Formula	Space group	Functional	Energy of formation [eV per atom]
Hf4SiP	I422, no. 97	r2SCAN+D3(BJ)	-0.98